Calculated properties

K₃LaAs₂O₈ in P2₁, #4
functional: r2SCAN + SOC
valence spin splitting: 1 meV
conduction spin splitting: 0.00 meV

La3SbS5Cl2 in Cc
functional: r2SCAN+rVV10
nearest neighbours (Sb–S): 2.44 Å
nearest neighbours (La–S): 2.83 Å
nearest neighbours (La–Cl): 2.91 Å

MoW₃Se₄S₄ in P3m1, #156
functional: r2SCAN+rVV10 shifted to the HSE06 gap
computed onset above band gap: 0.74 eV
onset of direct absorption at 10 per μm: 2.24 eV
direct absorption at 589 nm: 7.4 per μm
efficiency of an ideal solar cell 0.5 μm thick by direct absorption: 13.8 %

Sn₄AgMg₃Ba₂ in P4̄m2, #115
functional: DFT-r2SCAN
interband ε2 (0.5 eV): 51
interband ε2 (0.75 eV): 21
interband ε2 (1 eV): 11
interband ε2 (1.25 eV): 6.4
interband ε2 (1.5 eV): 7.8
interband ε2 (2 eV): 14

Pd₆Mn₃Mg in P1̄, #2
functional: DFT-r2SCAN
volume: 15.0 Å³ per atom

ScLuO₂I₂ in C2/m, #12
functional: r2SCAN+rVV10
computed least direct gap: 2.84 eV
computed band gap with spin-orbit coupling: 2.54 eV

In₃Zn₄AgBa₂ in P4̄m2, #115
functional: DFT-r2SCAN
nearest neighbours (Ag–Zn): 2.73 Å
nearest neighbours (Zn–In): 2.73 Å
nearest neighbours (Ba–Zn): 3.62 Å

SnPdCuS₄ in Imma, #74
functional: DFT-r2SCAN
volume: 19.1 Å³ per atom

EuPdSi in P213
functional: DFT-r2SCAN
plasma frequency: 2.04 eV
rms Fermi velocity: 2.92 ×10⁵ m/s
resistivity times mean free path: 41.1 ×10⁻¹⁶ Ω m²
spin polarisation of current: -44 %

Ti4NbIr in C2/m
functional: DFT-r2SCAN
mean Bader basin volume (Ti): 12.2 Å³
mean Bader basin volume (Nb): 21.6 Å³
mean Bader basin volume (Ir): 27.6 Å³

Ni2SiP in Pbca
functional: DFT-r2SCAN
energy of formation: -0.46 eV per atom

AlIr₅Y₂B₂ in P4/mbm, #127
functional: DFT-r2SCAN
plasma frequency: 2.09 eV
rms Fermi velocity: 3.55 ×10⁵ m/s
resistivity times mean free path: 44.3 ×10⁻¹⁶ Ω m²
lowest plasma frequency: 1.77 eV
highest plasma frequency: 2.62 eV
resistivity times mean free path along best axis: 25.5 ×10⁻¹⁶ Ω m²

Ga₂RuHf₆ in P6̄2m, #189
functional: DFT-r2SCAN
colour CIELAB (L*): 74
colour CIELAB (a*): 1
colour CIELAB (b*): -3
colour CIELAB (C*): 3

Ir₃Tb₂Ge₅ in Ibam, #72
functional: DFT-r2SCAN
plasma frequency: 2.52 eV
rms Fermi velocity: 3.56 ×10⁵ m/s
resistivity times mean free path: 30.9 ×10⁻¹⁶ Ω m²
lowest plasma frequency: 2.47 eV
highest plasma frequency: 2.61 eV
resistivity times mean free path along best axis: 29.2 ×10⁻¹⁶ Ω m²

TaScBa₂S₆ in P2₁/c, #14
functional: r2SCAN + SOC
valence spin splitting: 0.00 meV
valence spin splitting coefficient α: 0.00 eV Å
conduction spin splitting: 0.00 meV
conduction spin splitting coefficient α: 0.00 eV Å

EuSbBS₄ in Pnma, #62
functional: DFT-r2SCAN
mean Bader basin volume (Eu): 20.9 Å³
mean Bader basin volume (Sb): 25.1 Å³
mean Bader basin volume (B): 3.9 Å³
mean Bader basin volume (S): 28.2 Å³

Hf4SnPN2 in P-6m2
functional: DFT-r2SCAN
interband ε2 (3 eV): 15
interband ε2 (5 eV): 8.5

SrLaZnGa in F-43m
functional: DFT-r2SCAN
absorption of a small sphere in water (400 to 700 nm): 23 μm²/μm³
absorption of a small sphere in water (700 to 1350 nm): 5.9 μm²/μm³

Ba₂GeAsP in P2₁/m, #11
functional: r2SCAN+rVV10
band centre from the Fermi level (filled shells, As 4s): -10.17 eV
electrons per atom (filled shells, As 4p): 4.4
band centre from the Fermi level (filled shells, As 4p): -2.03 eV
electrons per atom (filled shells, P 3p): 4.2
band centre from the Fermi level (filled shells, P 3p): -2.67 eV

MnSrGe₃ in P6₃/mmc, #194
functional: DFT-r2SCAN
energy of formation: -0.34 eV per atom

InScCa in P6₃/mmc, #194
functional: DFT-r2SCAN
unscreened plasma energy of free electrons: 1.66 eV
lowest plasmon: 3.99 eV
width of clear window above plasmon: 0.00 eV
plasmonic quality −ε1/ε2 at 633 nm: 0.24
sunlight absorbed by an opaque piece: 43 %
daylight through a 10 nm film: 33 %

VFeSe₂ in P4̄m2, #115
functional: r2SCAN+rVV10
shear modulus: 19.6 GPa
Young's modulus: 48.1 GPa
Poisson ratio: 0.23
density: 5.32 g/cm³
hydrostatic bulk modulus: 26.3 GPa
universal anisotropy index: 2.3

ScCrO2Br2 in Pmm2
functional: r2SCAN+U+rVV10
mean electron mass: 1.50 electron masses

CaB₂O₄ (calcium metaborate) in P6₃, #173
functional: r2SCAN shifted to the HSE06 gap
refractive index at long wavelengths: 1.70
electronic permittivity: 2.90
refractive index at 589 nm: 1.72
birefringence at long wavelengths: 0.012
birefringence at 589 nm: 0.013
Abbe number: 88